SnGeO3 (space group R3); r²SCAN (remark: doubtful: it includes the strain energy of another functional's geometry); enthalpy of mixing ΔH<sub>mix</sub> from the R-3 end members Sn<sub>2</sub>O<sub>3</sub> and Ge<sub>2</sub>O<sub>3</sub>: 18.61 meV/atom